Calculated properties

[rev-vdW-DF2] surface reaction CH₂CCHCCH* + O* ⟶ CHCCHCCH* + OH* on the Mo(321) slab: length of the breaking C-H bond in the transition state = 1.46 Å, TS H···O distance (bond formation) = 1.23 Å, abs(ν_imag) at the TS, rigid slab = 1468 cm⁻¹, total net Bader charge of the adsorbed species in the TS geometry = -2.83 e, ZPE difference between transition state and initial state = -0.12 eV
[rev-vdW-DF2] solid C12H32N4Si (SMILES CC(C)N[Si](NC(C)C)(NC(C)C)NC(C)C), molecular crystal, space group C2, 1 formula unit per primitive cell: density ρ = 1.086 g cm⁻³, unit cell dimension along the unique axis = 5.042 Å, frequency of the lowest optical mode at the Γ point = 53 cm⁻¹
[r2SCAN] hexagonal zinc oxide in #186, Zn-site In at an IDB* on the (101̄0) plane, charge state +1: Bader charge of In at the site nearest the fault plane = 1.85 e, dNN(In), site closest to fault plane = 2.045 Å, net atomic charge of In from Bader analysis, far from the fault = 1.84 e, distance between In and its closest neighboring atom, far from the fault = 2.055 Å
[RPBE//rev-vdW-DF2] bond-breaking step that turns adsorbed AlH₂Cl into adsorbed AlHCl plus hydrogen adatom on Al/Ni-terminated NiAl(110) (remark: this method puts whole depositions too far uphill): ΔE of reaction with adsorbates at infinite separation = -0.25 eV
[CCSD(T)//PBE0-D3(BJ)] gas-phase reaction [InHMe2]2 → 2 InHMe2 (remark: not checked against measurements): enthalpy of dissociation at 298 K = 99.3 kJ mol⁻¹
[r2SCAN+rVV10] 180° DW on (213̄0) in wurtzite-type MgS, kinked IDB*, kink spacing 2½ cells, migrating by kink motion (remark: not checked against measurements; small changes of the gap are unreliable): calculated bandgap energy (of a single domain, on the supercell's k-mesh) = 4.12 eV, calculated bandgap energy (with the walls, on the supercell's k-mesh) = 4.06 eV, upward shift of the valence band top from its single-domain position = 0.07 eV, CBM relative to the single-domain CBM = 0.01 eV
[rev-vdW-DF2 on r2SCAN+rVV10 geometries] single Mg atom on free-standing ML h-BN with an B-rich 5-7 tilt grain boundary (B-B bonds, misorientation 21.8°) (remark: the same calculation in r2SCAN+rVV10 missed its lab check): maximum binding energy over all sites, relative to the free atom (positive = bound) = 0.24 eV, saddle-point energy for passing through, measured from the free-atom limit = 4.59 eV, energy of the most strongly bound site measured from the adatom state on the pristine sheet = -0.09 eV, energy difference between the penetration transition state and an adatom on the pristine sheet, positive if the transition state is higher = 4.74 eV
[r2SCAN] (112̄0) hexagonal beryllium surface in #194, 15.8 Å thick slab, stepped cleavage, 3.57 × 7.84 Å surface cell, Be atom 0.93 Å below the topmost atom: minimum Be-Be distance = 2.147 Å
[LAK + Boltzmann transport with a constant mean free path] orthorhombic CaNiGe₂ in #63, r²SCAN geometry, c < a < b setting (remark: the same calculation in r2SCAN missed its lab check): effective carrier density derived from the magnitude of the averaged Hall coefficient at 295 K = 4.27 ×10²² cm⁻³, ratio of Hall mobility to mean free path (in nm) at 295 K = 1.05 cm² V⁻¹ s⁻¹
[r2SCAN-D4/SMD//B3LYP-D4 with no outer waters] aqueous conversion of [Ce(NH2O)(H2O)6]²⁺ (distorted dodecahedral, doublet, ligand bound by 1 O on N and 1 amine N) to [Ce(NH2OH)(OH)(H2O)6]²⁺ (square antiprismatic, doublet, ligand bound by 1 O on N, protonated at amine N), balanced by liquid water; ligand, in any protonation state: hydroxylamine (remark: not checked against measurements; Ce's f orbital was held fixed, which can move it by several kJ/mol): ΔG° at 25 °C = 9.5 kJ mol⁻¹
[rev-vdW-DF2] Rh(cyclo[C(CH₂)CHCHCHCH])* on Rh(211): net Bader charge of the adsorbate = -0.14 e, ΔΦ upon adsorption (1 adsorbate per 1.07 nm²) = -0.78 eV, highest-frequency harmonic mode of the adsorbate = 3108 cm⁻¹
[RPBE on r2SCAN+rVV10 geometries] Pd(001)/P4mm-PbTiO₃(001)/Pd(001) junction in short circuit, 16 cation planes thick, ending in TiO2 below and PbO above, fcc Pd strained to fit the film, abrupt single-domain model, at the top electrode (remark: the same calculation in r2SCAN+rVV10 missed its lab check; carriers spilled into the film in r2SCAN+rVV10, so barriers and fields reflect a pinned band edge, not the interface; includes any change in the interface's bonding): electron barrier change ΔΦn upon polarization switching (away from the electrode minus toward it) = 0.73 eV
[rev-vdW-DF2] HCOOH* dissociation to CHOH* and O* on the Ru(0001) surface with 1.3 preadsorbed EtCp ligands per nm², surface cell area 1.59 nm² (remark: not checked against measurements; an adsorbed state may be short-lived): ΔE of reaction with adsorbates at infinite separation = -0.62 eV
[r2SCAN ΔSCF on r2SCAN+rVV10 geometries] α-cristobalite SiO₂(101) surface with 4.9 single silanol groups per nm², N atom (in C8H19MoN2O; bonded to C and Mo) of the adsorbed product of the step O-Mo(NtBu)2(NMe2)* + H2O → O-Mo(NtBu)2(OH)* + HNMe2 (earlier: Mo(NtBu)2(NMe2)2 binds at O-H and loses NMe2 as HNMe2), at a coverage of 0.61/nm² (remark: not checked against measurements; the product may have lower forms): core-level N 1s binding-energy shift (relative to N bonded to C and Mo in gaseous Mo(NtBu)2(NMe2)2) = 1.41 eV, initial-state part of the N 1s shift (relative to N bonded to C and Mo in gaseous Mo(NtBu)2(NMe2)2) = 1.72 eV, final-state (screening) part of the N 1s shift (relative to N bonded to C and Mo in gaseous Mo(NtBu)2(NMe2)2) = -0.31 eV
[r2SCAN] amorphous InGaZnO4 of low density (5.24 g/cm³), O atom (bonded to 2 In and 1 Ga; 3.91 Å from the defect) at interstitial H (charge -1; as H on metal; nearest metals In at 1.9 Å, In at 2.1 Å, Ga at 3.1 Å, Ga at 3.1 Å and Zn at 3.4 Å) (remark: not checked against measurements; a learned potential made the glass; usually not the lowest form at this charge; without the cell's charged background, about 0.2 eV higher per unit of positive charge; with the core hole its sign may differ): O 1s BE shift (initial state only) vs. mean O BE of the defect-free film = -0.30 eV, initial-state contribution to the O 1s binding energy shift, referenced to the same atom with no defect present = -0.12 eV
[r2SCAN+rVV10] pyrrole adsorbed on Co(0001), with a full layer of H in fcc hollows, coverage 1.19 per nm², intact: d_min(N_ads···Co_surf), nonbonded = 3.54 Å
[r2SCAN] amorphous In-Ga-Zn-O (In:Ga:Zn = 4:1:1), O atom (bonded to 4 In; 3.52 Å from the defect) at an O vacancy (charge +2; the missing O was bonded to 3 In and 1 Zn; nearest metals In at 2.4 Å, In at 2.6 Å, Zn at 2.6 Å, In at 2.7 Å and In at 3.3 Å) (remark: not checked against measurements; a learned potential made the glass; without the cell's charged background, about 0.2 eV higher per unit of positive charge; with the core hole its sign may differ): O 1s BE shift (initial state only) vs. mean O BE of the defect-free film = 0.71 eV, initial-state contribution to the O 1s binding energy shift, referenced to the same atom with no defect present = 0.10 eV
[r2SCAN+rVV10] freestanding ZrO₂ membrane with (100) faces and 6 cation layers, derived from the polar oIII polymorph (Pca2_1), polar axis c, 1×2 cell, bare, doped with 1 Si for Zr per 51 Å² cell, dopants in the outermost cation layer (remark: not checked against measurements): solution energy with α-cristobalite consumed and monoclinic ZrO₂ released = -0.084 eV per Si, ΔE_vac(doped) − ΔE_vac(undoped) with ΔE_vac taken as dopant-side face minus far face = 0.87 eV
[transition-state theory on r2SCAN+rVV10] H/Si(100)-(2×1) with H-Si-Si-H dimers, etch step H2O2(g) → H2O (near the surface, with no covalent bond to it) + O (on the site's own Si and its neighbour Si), with the surface's Si-Si parted (the first reaction of H2O2 near the Si-O back bond of (*O)(*Si)(*SiH)SiH; O inserted in one of its back bonds), 1.18 nm² surface cell (remark: this method missed its lab check on barriers; another bond may react more easily): log base 10 of the number of barrier crossings per second per open site from the gas at 25 °C and 1 Torr = -0.4, log base 10 of the number of barrier crossings per second per open site from the gas at 250 °C and 1 Torr = 0.8, log base 10 of the number of barrier crossings per second per open site from the gas at 600 °C and 1 Torr = 1.7, log10 of the forward rate constant (s⁻¹) at 25 °C, starting from the adsorbed reactant = 4.4, log10 of the forward rate constant (s⁻¹) at 250 °C, starting from the adsorbed reactant = 7.9, log10 of the forward rate constant (s⁻¹) at 600 °C, starting from the adsorbed reactant = 9.7
[r2SCAN-D4//ωB97X-D3(BJ)] electron-impact fragmentation of RuFCl₂ gas into the cation RuFCl⁺ and the atomic anion Cl⁻ (remark: not checked against measurements): thermodynamic threshold energy at 0 K = 9.03 eV
[PBEsol] rock-salt MgO with 6 Be for Mg in 16 formula units, one quasi-random cell, stress-free, space group P1 (remark: not checked against measurements; the rock-salt cell is probably only metastable; the rock-salt cell is far from its ideal form): wavenumber of the lowest-lying optic mode at the Brillouin-zone centre (32-atom cell, no LO–TO splitting) = 99 cm⁻¹, highest long-wavelength optical phonon frequency (32-atom cell, no longitudinal-transverse splitting) = 1120 cm⁻¹
[rev-vdW-DF2] W(110) (clean surface), ordered monolayer of the amine C10H6F17N (R-NH2 → RNH2*, R = 1H,1H,2H,2H-perfluorodecyl) (remark: this kind of calculation missed its lab check): packing density with the lowest energy per molecule among 2.36, 2.83 and 3.54 = 2.83 molecules/nm²
[r2SCAN ΔSCF on HSE06 geometries] amorphous Al₂O₃ on the (001) surface of bixbyite In₂O₃, O atom (bonded to 3 Al at 1.78 to 1.92 Å; 2.0 Å into the amorphous Al2O3 from the interface) in a stack (remark: atoms' shifts narrowly missed their lab check; one small model of the interface; includes this model's interface dipole): core-level O 1s binding-energy shift (relative to the mean line inside the bixbyite In2O3) = 0.93 eV
[r2SCAN+rVV10] fluorinated (1̄11)-oriented slab of monoclinic HfO₂ with 18.3 × 10¹⁴ fluorine atoms per cm², top Hf atom (originally bonded to already come out onto the surface, 6.3 Å from its site, and has 6 F) carrying 1 NH3, on a reconstructed surface, cell area 1.31 nm² (remark: the surface has many rebuilt forms, and lower ones may exist; the surface is metastable, as it has a lower form): atoms-in-molecules (AIM) Bader charge of Hf = 2.84 e, total ligand charge from Bader analysis = 0.16 e, Δz of the Hf atom (positive outward) = -0.58 Å, shortest bond length between the Hf atom and the surface = 2.11 Å, remaining surface coordination of the Hf atom, ligands excluded = 4